According to r2SCAN, Ti2Cu2AuZn2 (R-3m) has a 3d orbital population per Ti atom (occupied states) of 3.2, a band center ε_3d − E<sub>F</sub> of occupied Ti states of -1.83 eV, a 3d orbital population per Cu atom (occupied states) of 9.7, a band center ε_3d − E<sub>F</sub> of occupied Cu states of -3.43 eV, a 5d orbital population per Au atom (occupied states) of 9.7 and a band center ε_5d − E<sub>F</sub> of occupied Au states of -5.36 eV.